Computed values

formula  symmetry  theory  unscreened free-carrier plasma energy ħω_p [eV]  lowest bare plasma energy over all polarisations [eV]  position of the lowest plasmon resonance [eV]  plasmonic FOM (−Re ε/Im ε) at 633 nm  percentage of solar radiation absorbed by an opaque slab [%]  light transmittance τ_v of a 10 nm layer [%]
Zn5Al  C2/m  DFT (r2SCAN)  10.51  9.68  12.87  5.0  10  22